Calculated properties

monoclinic SnGe3S2TeSe (space group Cm, No. 8) | HSE06 hybrid DFT (remark: doubtful: it includes the strain energy of another functional's geometry) | energy of mixing from SnGe3S2Se2 and SnGe3S2Te2 in the R3m structure: 2.563 meV/atom
Sn2Ge6S4Te3Se (space group Cm) | HSE06 hybrid DFT (remark: doubtful: it includes the strain energy of another functional's geometry) | energy of mixing from SnGe3S2Se2 and SnGe3S2Te2 in the R3m structure: 1.638 meV/atom